Computed values

| Formula | Symmetry | Case | Theory | Remark | Result | lab value |
|---|---|---|---|---|---|---|
| O₈Si₃Te | C2 | - | MACE-MPA-0 (machine-learned potential) | - | bulk modulus B_0 23 GPa | - |
| Mo₆RhPd intermetallic | Pm3̄ | - | DFT-HSE06 | - | average volume per atom 15.1 Å^3/atom | - |
| tungsten sulfide W₂S₃ | P2₁/m | - | DFT-PBEsol | - | density of states N(E) averaged over approximately E_F ± 0.2 eV 0.400 states/eV per atom | - |
| yttrium sodium tin sulfide YNaSn₂S₄ | P2/m | - | DFT-r2SCAN | - | formation energy -1.21 eV atom⁻¹ | - |
| iron nickel boride FeNi₇B₄ | Cmm2 | sheared by +4.5% between the [001] and [010] axes | DFT-PBEsol | - | density of states N(E) averaged over approximately E_F ± 0.4 eV 0.703 states/eV per atom; degree of spin polarisation around E_F -10.79 %; largest atomic spin magnetic moment 1.618 μB; strain energy E_s 5.785 meV per atom; shearing stress (τ) 4.813 GPa | - |
| Pb2Cd2SnSe5 | P-1 | - | DFT-r2SCAN | - | hole effective mass (harmonic mean over directions) 0.369 m₀ | - |
| Li₇Mg₅Ni₄Ag₂ intermetallic | Cm | +1% equibiaxial strain in (001), other strain components zero | HSEsol | - | density of states N(E) averaged over approximately E_F ± 0.4 eV 0.319 states/eV per atom | - |
| platinum sulfide PtS₂ | P3̄m1 | lattice fixed to that of NiS₂ | DFT (LDA) | doubtful: it relaxed to a cell whose proportions differ from the given one's by over 8% | calculated E_g 0.00 eV | unstrained PtS2 (phase not stated): band gap = 1.03 eV (indirect) |
| Ge₃P₄Pd | I4̄2m | - | SCAN | doubtful: it includes the strain energy of another functional's geometry | formation energy -0.11 eV atom⁻¹ | - |
| indium telluride In₂Te₃ | Imm2 | - | rVV10 | - | structural energy difference relative to the F4̄3m form -33.65 meV per atom | - |
| titanium niobium sulfide TiNbS | P4/nmm | - | SOGGA | doubtful: it includes the strain energy of another functional's geometry | formation energy -0.98 eV atom⁻¹ | - |
| L10 FeNi | P4/mmm | - | HSE03 | - | magnetic moment per atom 1.80 μB per atom | Fe0.5Ni0.5 (alloy, Fm-3m): saturation moment per atom = 1.56 μB (single crystal, 300 K, disordered, volume magnetization) |
| CS₂ | C2/c | - | HSE06+D3(BJ) | - | bulk modulus B_0 6 GPa | - |
| thallium cobalt chloride TlCoCl₃ | P6₃/mmc | 90° spiral magnetic order | DFT-PBEsol | - | avg. NN distance r_NN 2.576 Å | - |
| RuCo₄Cu₃ intermetallic | Pmmm | - | DFT-r2SCAN | - | density of states N(E) averaged over approximately E_F ± 0.2 eV 0.558 states/eV per atom; degree of spin polarisation around E_F -44.55 %; largest atomic spin magnetic moment 1.991 μB | - |
| Hg2SeS | P-4m2 | - | DFT-r2SCAN | - | a 4.287 Å; c-axis length 6.069 Å; mass density 7.625 g/cm3; avg. NN distance r_NN 2.606 Å | - |